Simulation summary

| Compound | Space group | Functional | Remark | CBM effective mass [m_0] | measured |
|---|---|---|---|---|---|
| KTlCl2 | Fm-3m | TASK | - | 0.65 | - |
| Cs2LiIrBr6 | P-3m1 | DFT (PBEsol) | - | 1.08 | - |
| CrSi2 | Fddd | LAK | doubtful: the gap is so narrow that the bands may be inverted | 0.48 | CrSi2 (C40, P6222): electron mass 20.2 m_e (density-of-states) |
| AsO8VY2 | I-4 | DFT (PBEsol) | doubtful | 3.70 | - |